{"formula": "Ga3BP4", "sg": "P-4m2, No. 115", "xc": "LDA", "lowest optical phonon at the zone centre (negative if imaginary) [cm⁻¹]": 91.55}
{"formula": "Cu2AuAsSe4", "sg": "I-42m, No. 121", "xc": "PBEsol", "elastic Debye temperature [K]": 205.2}
{"formula": "francium zinc fluoride (Fr2ZnF4)", "sg": "I4/mmm, No. 139", "xc": "r²SCAN", "volume [Å³ per atom]": 20}
{"formula": "barium cadmium silver germanide (BaCdAgGe2)", "sg": "I-4m2, No. 119", "xc": "HISS+SOC", "calculated band gap [eV]": 0.0}
{"formula": "Mg2Ge4Te3Se3", "sg": "Cm, No. 8", "xc": "TM", "remark": "doubtful", "hole mass (harmonic mean over directions) [m_e]": 0.303}
{"formula": "Mn-Pt-Ag compound MnPtAg", "sg": "I4mm, No. 107", "xc": "LDA", "volume [Å³ per atom]": 15}
{"formula": "TiRh2Cu", "sg": "P4/mmm", "xc": "r²SCAN", "energy of formation [eV per atom]": -0.6}
{"formula": "TiZrSnS2Se4", "sg": "Cm", "xc": "LDA", "remark": "doubtful: the cell and its end members may not have kept one structure", "energy of mixing from TiSn2S2Se4 and TiZr2S2Se4 in the C2/m structure [meV/atom]": 15.35}
{"formula": "sodium scandium cadmium fluoride (NaScCdF6)", "sg": "P3, No. 143", "xc": "PBEsol", "energy of formation [eV per atom]": -3.1}
{"formula": "calcium ruthenium rhodium germanide (Ca2RuRhGe2)", "sg": "P-4m2, No. 115", "xc": "r2SCAN-L", "remark": "doubtful: it includes the strain energy of another functional's geometry", "energy of formation [eV per atom]": -0.7}
{"formula": "ErZnAsO", "sg": "R-3m, No. 166", "xc": "SevenNet-0 (machine-learned potential)", "remark": "without LO-TO splitting", "top optical phonon [cm⁻¹]": 414}
{"formula": "ordered Zr0.5Ti0.5Te2", "sg": "P2/m, No. 10", "case": "-3% [001] uniaxial strain", "xc": "LDA", "remark": "without LO-TO splitting", "top optical phonon [cm⁻¹]": 255}